Computed values

With r2SCAN+rVV10, we obtain for the reaction Ta-N + HBr → Ta-Br + H-N of one molecule with one Ta-N bond in non-crystalline Ta3N5 (at one 1.94 Å bond picked for a low product, with the attacked Ta bonded to 5 N, and the leaving N to 3 Ta at angles of 100° and 102° to the bond, before the molecule comes) (remark: a learned potential made the glass) a Bader charge on Ta at the site of attack of 2.56 e and a net atomic charge of the leaving N from Bader analysis of -1.41 e.